Calculated properties

r2SCAN+rVV10 gives the band of the Si-H stretch of SiH2 bonded to two O (2 modes per cell) at the reacting site after the step O-SiH2I* + H2O → O-SiH2(OH)* + HI (earlier: SiH2I2 binds at O-H and loses I as HI) on α-cristobalite SiO2(101) with a single-silanol density of 4.9 nm⁻² (1.6 nm² cell) (remark: such values missed their lab check in r2SCAN+rVV10; the product may have lower forms) a harmonic wavenumber (intensity-weighted mean) of 2255 cm-1, an anharmonic wavenumber (Morse estimate) of 2178 cm-1 and a harmonic wavenumber with D in place of H of 1622 cm-1.

hybrid DFT (HSE06) predicts that the K_Sn defect in tetragonal rutile SnO2 has a distance from the K atom to its nearest neighbour, O (charge -2) of 2.30 Å, a displacement of the K atom from the lattice site (charge -2) of 0.32 Å, a distance from the K atom to its nearest neighbour, O (charge -3) of 2.30 Å and a displacement of the K atom from the lattice site (charge -3) of 0.17 Å.

hybrid DFT (HSE06) predicts that the As_Al defect in α-AlF3 (remark: the host's gap may be too narrow) has a transition level above valence band (+2/0) of 3.85 eV, a transition level below conduction band (+2/0) of 6.68 eV, a transition level above valence band (-2/-3) of 9.95 eV and a transition level below conduction band (-2/-3) of 0.59 eV.

ωB97X-D3(BJ) gives the exchange reaction WOF4(g) + SiH2Cl2(g) → WOClF3(g) + SiH2ClF(g) an activation entropy at 298 K and 1 bar (from separated reactants, singlet path) of -168.5 J/(mol K) and a zero-point contribution to the activation enthalpy (from separated reactants, singlet path) of 3.3 kJ/mol.

transition-state theory on optB88-vdW//r2SCAN+rVV10 gives the reaction SiMe3(NEt2) → SiMe3* + NEt2* (SiMe3(NEt2) = (diethylamino)trimethylsilane) on bare (110) face of molybdenum (1.12 nm² cell, gas at 10 Pa) (remark: r2SCAN+rVV10 missed its lab check on sticking probabilities; with estimated vibrations) a log10 of the rate constant of the reaction from the adsorbed state in s⁻¹ (250 °C) of 4.5.

DFT (r2SCAN) gives an O atom (bonded to 2 Ga and 1 Zn; 2.63 Å from the defect) at interstitial H (charge -1; as H on metal; nearest metals Zn at 1.6 Å, Zn at 1.7 Å, Zn at 3.0 Å, Ga at 3.1 Å and Zn at 3.2 Å) in amorphous InGaZnO4 (remark: not checked against measurements; a learned potential made the glass; usually not the lowest form at this charge; without the cell's charged background, about 0.2 eV higher per unit of positive charge; with the core hole its sign may differ) an initial-state O 1s binding-energy shift (relative to its element's mean in the defect-free film) of 0.20 eV and an initial-state O 1s binding-energy shift (relative to the same atom without the defect) of -0.01 eV.

DFT (r2SCAN) gives H_i in a supercell of m-HfO2(001) between TaN(001) electrode slabs (1.8 Å from the electrode's outer plane at interface 1, 7.5×10¹³ per cm²) (remark: one site in one model; includes a wider rearrangement of the stack; only its sign was checked against measurements) a shift of the electron barrier (positive if the effective work function rises) of 0.03 eV.

harmonic transition-state theory on RPBE//rev-vdW-DF2 predicts that the reaction Ru(PhEt)(chd)* → Ru(cyclo[C(CHCH3)CHCHCHCHCH])(chd)* + H* on Ru(0001) precovered with 7.5 NH per nm² (1.59 nm² cell, PhEt: ethylbenzene, chd: 1,3-cyclohexadiene) (remark: any barrier to entering the layer is left out; may be too fast, as any rise to the separated fragments isn't counted) has a log10 of the reaction probability per collision from the gas (300 °C, if the layer doesn't block it) of -26.6.